Simulation summary

orthorhombic lanthanum molybdenum oxide LaMoO4 (space group Cmcm, no. 63), (100) surface plane, terminated by LaMoO4 over LaMoO4 by r2SCAN+U => m_loc of the uppermost Mo sites 0.39 Bohr magnetons
rhombohedral lanthanum molybdenum oxide La7Mo7O30 (space group R-3, no. 148), (11-20) surface plane, terminated by O over O and La by r2SCAN+U => m_loc of the uppermost Mo sites 0.01 Bohr magnetons
C15b Ni5Zr, (110) surface plane, terminated by a half layer of Ni over ZrNi3 by r²SCAN => m_loc of the uppermost Ni sites 0.56 Bohr magnetons
double perovskite MoMnSr2O6 (space group P21/c, no. 14), (10-1) surface plane, terminated by O over O and O by r2SCAN+U => m_loc of the uppermost Mn sites 3.80 Bohr magnetons